Computed values

DFT (r2SCAN) run on WMo in Fd-3m, dilute Cu solute (remark: it replaces Mo; with a chemical potential of 0.0 eV for the replaced atom) finished: E_sol relative to the pure solute element = 1.32 eV
DFT (r2SCAN) run on NiAs-type RhTe, isolated Ba solute atom (remark: it replaces Te; with a chemical potential of -0.73 eV for the replaced atom) finished: E_sol relative to the pure solute element = -0.58 eV